DFT results

cubic Co₃RhAl₄ in Im3̄m, -1.5% biaxial strain in the (110) plane
functional: DFT-PBE
mass per unit volume: 6.764 g/cm^3
nearest-neighbor distance averaged over all atoms: 2.471 Å
shortest bond length from Al to its first coordination sphere: 2.471 Å
first-shell Al bond distance (max.): 2.511 Å
out-of-plane strain normal to (110): 0.894 %

hexagonal PbMnS₃ in P6₃mc
functional: DFT-PBE
mass per unit volume: 5.558 g/cm^3
nearest-neighbor distance averaged over all atoms: 2.423 Å
unit-cell edge length a: 6.572 Å
lattice parameter c: 5.723 Å
mean Pb-site bond distance (CN = 12): 3.391 Å